Computed values

Q: What does r²SCAN with HSE06's shift give for amorphous Ge$_{5}$Si$_{21}$Te$_{10}$Se$_{64}$ (remark: a learned potential made the glass)?
A: The RI at 1550 nm is 2.304.

Q: What does r²SCAN+D3 give for amorphous Ge$_{40}$Te$_{60}$ (remark: a learned potential made the glass)?
A: The formation energy is 0.0421 eV per atom.

Task: estimate the r²SCAN with HSE06's shift result for amorphous Zn35Si33B32 oxide (remark: a learned potential made the glass).
Answer: calculated optical band gap (Tauc) 4.87 eV and RI at 633 nm 1.601

Q: What does r2SCAN meta-GGA give for amorphous Hf$_{0.85}$Al$_{0.15}$O$_{1.353}$N$_{0.382}$ (remark: a learned potential made the glass)?
A: The static k value is 19.6.